Simulation summary

Formula & Symmetry & System & Theory & Remark & Surface energy γ [J m-2] \\
\hline
CaCoSi(100) slab & P4/nmm & thickness t = 17.4 Å & PET-OMat-S (machine-learned potential) & - & 1.1 \\
NbO4V(001) slab & I41/a & thickness t = 12.6 Å & PET-OMat-S (machine-learned potential) & doubtful: the cells may differ in a second way, such as a distortion that only some of them made, so their differences needn't come from the stated change & 0.4 \\
Ta3W4Mo & P4/mmm & (110) surface, 6.8 Å film & r2SCAN+SOC & doubtful: it includes the strain energy of another functional's geometry & 3.3 \\
NiSi & Pmmn & (100) surface, 8.8 Å film & r2SCAN+rVV10 & doubtful: it includes the strain energy of another functional's geometry & 1.9 \\
ordered Cd0.2Hg0.8S(010) slab & Cm & thickness t = 6.2 Å & HSE06 & - & 0.3 \\
Ag3Pt(010) slab & C2/m & thickness t = 7.1 Å & BEEF-vdW & doubtful: it includes the strain energy of another functional's geometry & 1.0 \\
Cd2MgS3(100) slab & Cmc21 & thickness t = 12.2 Å & r2SCAN & - & 0.5 \\
NbWPd2Si2 & P21/m & (010) surface, 7.4 Å film & r2SCAN+SOC & doubtful: it includes the strain energy of another functional's geometry & 2.3 \\
IrCoGa2 & P4/mmm & (110) surface, 8.3 Å film & LDA & doubtful: it includes the strain energy of another functional's geometry & 2.0 \\
GaRhRuZr(110) slab & F-43m & thickness t = 8.8 Å & SCAN+rVV10 & doubtful: it includes the strain energy of another functional's geometry & 2.4 \\
NiPdSn2(10-10) slab & P-3m1 & thickness t = 6.9 Å & PBEsol & - & 1.2 \\
Al8Rh(100) slab & I4/mmm & thickness t = 16.8 Å & HSE06 & doubtful: it includes the strain energy of another functional's geometry & 1.1 \\